DFT results

With r2SCAN, we obtain for Sc_Ca in CaCu3Se3 in R-3, No. 148 (1 out of 4) a substitution energy of -0.18 eV. With PBEsol, we obtain for Pd substituting for Au (11-fold site) in ZrAu3Al2 in P63/mmc (1 in 18) a substitution energy of -0.68 eV. With r2SCAN, we obtain for Cd_Ag (next to 8 Ag and 4 Ga) in Ag6GaAl in P4/mmm, No. 123 (1 out of 24) a substitution energy of 0.03 eV. Calculations on Si substituting for Cd in Cd2SnO4 in Pbam (1 in 8) with r2SCAN+D3(BJ)-ATM yield a substitution energy of 0.35 eV. Calculations on a vanadium dopant on a Sn site in Zn2SnSe4 in I-4, No. 82 (1 out of 5) with PBEsol yield a substitution energy of 0.17 eV. Calculations on Ag_Hg in HgGeF6 in R-3, No. 148 (1 out of 4) with PBEsol yield a substitution energy of 1.43 eV. With MACE-MPA-0 (machine-learned potential), we obtain for Mn_Fe (site 2 of 5) in Fe5Co2Ni in R3m, No. 160 (1 out of 20) a substitution energy of 0.11 eV. Calculations on Zn_Sn in Ni3Sn-type Mn3Sn (1 out of 6) with PET-OMat-S (machine-learned potential) yield a substitution energy of 0.57 eV.